First-principles data

When the (100) facet of TaPt3 in Pmmn, No. 59 is calculated with r2SCAN+rVV10, the work function is 5.17 eV. We ran r2SCAN meta-GGA on the (210) facet of TiNbAs in Pnma, No. 62 and found that its work function is 4.05 eV. When the (10-2) facet of Sc3TeS in P21/m, No. 11 is calculated with r2SCAN meta-GGA, the work function is 3.07 eV. When the (201) facet of Hf2TiN2 in C2/m, No. 12 is calculated with r2SCAN meta-GGA, the work function is 2.80 eV. We ran r2SCAN meta-GGA on the (131) facet of MnCoB3 in Cmcm, No. 63 and found that its work function is 5.01 eV. When the (310) surface of Ti5Nb2Mo5 in C2/m is calculated with r2SCAN meta-GGA, the work function is 3.96 eV. We ran r2SCAN meta-GGA on the (114) facet of Y2Ge5 in Pmmn, No. 59 and found that its work function is 3.72 eV. We ran r2SCAN meta-GGA on the (211) surface of CoGa4Al in I4/mcm (no spin) and found that its work function is 4.32 eV. We ran r2SCAN meta-GGA on the (210) facet of Nb6RhPd in Pm-3, No. 200 and found that its work function is 4.07 eV. We ran r2SCAN+rVV10 on the (10-12) surface of TiP-type ZrAs in P63/mmc and found that its work function is 3.40 eV. When the (10-10) facet of Nb2Mn3Co in P63/mmc, No. 194 is calculated with r2SCAN meta-GGA, the work function is 4.10 eV. We ran DFT (PBEsol) on the (110) facet of SrPdGa3 in Cmcm, No. 63 and found that its work function is 3.89 eV. When the (10-11) facet of Co3Si2 in P-3m1, No. 164 (spin-paired calculation) is calculated with r2SCAN meta-GGA, the work function is 4.77 eV. We ran r2SCAN meta-GGA on the (110) surface of Fe3PtN in Pm-3m and found that its work function is 3.77 eV. When the (201) facet of V6OsSi in Pm-3, No. 200 is calculated with r2SCAN meta-GGA, the work function is 4.54 eV. When the (211) facet of LaPd4As2 in P42/mnm, No. 136 is calculated with r2SCAN meta-GGA, the work function is 4.20 eV.